First-principles data

PdY₂As₂ in P6₃mc, Ni_Pd defect, 1-in-8 replacement by DFT (PBEsol) => density of states within about 0.4 eV of the Fermi level 0.235 states/eV per atom
Sr2Fe3O3S2 in Pbam, neutral O vacancy (6-fold site), 40-atom cell by DFT (r2SCAN) => density of states within about 0.4 eV of the Fermi level 0.239 states/eV per atom, spin polarisation near the Fermi level -64.47 %, net spin moment of the cell 45.15 μB, largest spin moment on one atom 3.533 μB